Compound & Theory & Remark & log10 of the bimolecular rate constant in cm³/(molecule·s) at 100 °C (high-pressure limit) & log10 of the bimolecular rate constant in cm³/(molecule·s) at 200 °C (high-pressure limit) & log10 of the bimolecular rate constant in cm³/(molecule·s) at 300 °C (high-pressure limit) & log10 of the bimolecular rate constant in cm³/(molecule·s) at 400 °C (high-pressure limit) \\
\hline
the gas-phase protolysis SiCl4 + (CH3)2NNH2 → SiCl3NHN(CH3)2 + HCl & transition-state theory with Eckart tunneling on PBE0-D3(BJ)//ωB97X-D3(BJ) & the same calculation in ωB97M-V missed its lab check on rates & -23.8 & -22.0 & -20.8 & -19.9 \\
the gas-phase protolysis Ti(OH)2Br2 + H2O → Ti(OH)3Br + HBr & transition-state theory with Eckart tunneling on PW6B95-D3(BJ)//ωB97X-D3(BJ) & the same calculation in ωB97M-V missed its lab check on rates & -17.6 & -16.8 & -16.2 & -15.8 \\